ordered In₀.₅Ga₀.₅BP₂ (Amm2) by HSE -> heat of formation -0.10 eV atom⁻¹
CdGeRb₂S₄ (I-4) by r²SCAN -> heat of formation -1.03 eV atom⁻¹
YLaCu (Cmcm) by GGA-PBEsol -> heat of formation -0.04 eV atom⁻¹
Ca6Mg2CuAg3 (I4mm) by GGA-PBEsol -> heat of formation -0.16 eV atom⁻¹